## N_O defect near the interface between amorphous Al2O3 and the amorphous InGaZnO4 beneath it, d_int = 6.5 Å (in a-InGaZnO4, from interface #1)
HSE06 results
remark: one site in one model; one charge is only metastable; the glass itself may hold the carrier; includes a wider rearrangement of the stack; an unsure charge correction; its depth differs with its charge; this method missed its lab check
defect level (+5/+4) above EV of a-InGaZnO4: 3.51 eV

## N_O + F near the interface of amorphous SiO2 on amorphous InGaZnO4, d_int = 3.0 Å (in a-InGaZnO4, from interface #1)
HSE06 results
remark: one site in one model; the glass itself may hold the carrier; includes a wider rearrangement of the stack; an unsure charge correction; its depth differs with its charge; this method missed its lab check
defect level (+6/+4) above EV of a-InGaZnO4: 0.39 eV
defect level (+4/-2) above EV of a-InGaZnO4: 2.56 eV

## Sn_Ga defect near the interface between amorphous HfO2 and the amorphous InGaZnO4 beneath it, d_int = 1.2 Å (in a-InGaZnO4, from interface #1)
TASK results
remark: one site in one model; a metastable level in HSE06; the glass itself may hold the carrier; includes a wider rearrangement of the stack; the same calculation in HSE06 missed its lab check
defect level (0/-1) above EV of a-InGaZnO4: 1.70 eV